First-principles data

compound & symmetry & system & functional & remark & result & experiment \\
\hline
LaLuO3 & P3m1 & on the lattice of LaScO3 & DFT (PBEsol) & - & bulk modulus 172 GPa & - \\
B20 RuGe & No. 198 & at 8 GPa & r2SCAN meta-GGA & - & lattice constant a 4.795 Å; density 10.47 g/cm³; mean distance to the nearest neighbour 2.436 Å; shortest distance from Ru to its first shell of neighbours 2.436 Å; longest distance from Ru to its first shell of neighbours 2.461 Å; change in volume -3.777 % & RuGe (cubic, P213) at ambient pressure: a = 4.85 Å \\
WMo2VSe8 & No. 187 & - & PBE+D3(BJ) & - & magnetic moment 0.07 μB per atom & - \\
InGaSSe & No. 160 & - & PBE+D3(BJ) & - & elastic constant C13 12.16 GPa; elastic constant C33 36.82 GPa; elastic constant C44 11.01 GPa & - \\
Fe6CoPdNi2 & No. 99 & +1.5% uniaxial strain along [100] & DFT (PBEsol) & - & density of states within about 0.2 eV of the Fermi level 0.966 states/eV per atom; spin polarisation near the Fermi level -49.96 %; largest spin moment on one atom 2.785 μB; energy relative to the unstrained cell 0.938 meV/atom; uniaxial stress, positive in tension 1.219 GPa & - \\
PtSSe & No. 12 & -0.8% biaxial strain in the (001) plane & DFT-LDA & - & volume 18.0 Å³ per atom & - \\
TaAsCl & - & isolated sheet, +1.6% uniaxial strain along a shortest lattice vector & PET-MAD-S 1.6 (machine-learned potential) & - & energy relative to the unstrained cell 1.134 meV/atom; uniaxial stress, positive in tension 0.703 N/m & - \\
lithium monosilicide (LiSi) & No. 227 & - & RPBE & - & density of states within about 0.2 eV of the Fermi level 0.384 states/eV per atom & - \\
TaTiRu2Rh2Co2 & No. 47 & -1.2% biaxial strain in the (001) plane & DFT (PBEsol) & - & volume 13.0 Å³ per atom & - \\
Y2Pd2SiTe & No. 160 & - & DFT (PBE) & - & calculated band gap 0.23 eV & - \\
Na2AuP & Cmcm & +0.5% uniaxial strain along [001] & DFT (PBE) & - & volume 22.2 Å³ per atom & - \\
LiPd2As & No. 225 & - & r2SCAN meta-GGA & - & volume 14.2 Å³ per atom & - \\
SrGdO2Br & No. 63 & - & PBE+U & - & volume 22.6 Å³ per atom & - \\
Nb3AlC2 & P63/mmc & - & CHGNet 0.3.0 (machine-learned potential) & - & volume 13.7 Å³ per atom & - \\
NaYVO4 & No. 57 & - & PBE+U & - & largest spin moment on one atom 0.990 μB & - \\
TiCoAgAl & P4mm & - & SCAN & - & volume 14.0 Å³ per atom & - \\
calcium fluoride (CaF2) & No. 62 & - & PBE+D3(BJ) & - & formation energy -4.25 eV per atom & CaF2 (fluorite, Fm-3m): formation enthalpy -1229.3 kJ/mol (298 K) \\
Fe2Co3Ni3 & No. 26 & - & MACE-MPA-0 (machine-learned potential) & - & lowest optical phonon at the zone centre (negative if imaginary) 76.03 cm⁻¹ & - \\
Cs6AuCuO2 & No. 187 & - & RPBE+D3 & - & electron effective mass 0.50 electron masses & - \\
HfTiO4 & P2/c & -0.5% uniaxial strain along [001] & MACE-MPA-0 (machine-learned potential) & - & volume 11.3 Å³ per atom & - \\
hcp strontium & - & - & DFT (PBE) & without LO-TO splitting & highest zone-center phonon 90 cm⁻¹ & - \\
La2FeAlO6 & No. 148 & +3% biaxial strain in the (0001) plane, other dimensions held & DFT (PBEsol) & doubtful & largest spin moment on one atom 2.201 μB; energy relative to the unstrained cell 42.53 meV/atom & - \\
Mo3AlC2 & No. 194 & -1.2% biaxial strain in the (0001) plane & DFT (PBEsol) & - & density of states within about 0.4 eV of the Fermi level 0.731 states/eV per atom; energy relative to the unstrained cell 4.301 meV/atom; mean in-plane stress, positive in tension -4.412 GPa & - \\
Sn5O6 & No. 14 & +3.6% uniaxial strain along [001] & rev-vdW-DF2 & - & energy relative to the unstrained cell 4.287 meV/atom; uniaxial stress, positive in tension 2.287 GPa & - \\
Sn2Ge2Se5S3 & - & sheet & DFT (PBEsol) & - & calculated band gap 0.35 eV & - \\
TaTiN & No. 129 & +1% biaxial strain in the (100) plane & r2SCAN meta-GGA & - & volume 12.7 Å³ per atom & - \\
Ag2CdTl & No. 25 & -2% uniaxial strain along [100] & DFT (PBE) & - & volume 21.2 Å³ per atom & - \\
ordered MoS0.5Se1.5 & - & isolated sheet & DFT (PBEsol) & doubtful & ionization energy 5.65 eV & - \\
TaReS2Se2 & No. 156 & - & DFT-LDA & - & density of states within about 0.2 eV of the Fermi level 0.737 states/eV per atom & - \\
zincblende aluminum phosphide & - & - & WC & - & hole mass (harmonic mean over directions) 0.339 m_e & - \\
cubic Mn3Ga & Fm-3m & +0.5% biaxial strain in the (001) plane & DFT (PBE) & not the ground state & magnetic moment 0.98 μB per atom & Mn3Ga (cubic D0_3, Fm-3m): saturation moment per atom 0.133 μB (film, 300 K, on V-buffered MgO, possible atomic disorder) \\
lithium hexafluorophosphate (LiPF6) & No. 148 & +3% biaxial strain in the (0001) plane & PBE+D4 & - & electron effective mass 0.86 electron masses & - \\